Calculated properties

Formula; Space group; Method; Near-Fermi-level density of states (DOS, window half-width ≈ 0.2 eV) [states/eV per atom]; Mean Fermi speed [10⁵ m/s]
rhombohedral Ca2O; R-3m; vdW-DF-cx; 0.410; 2.324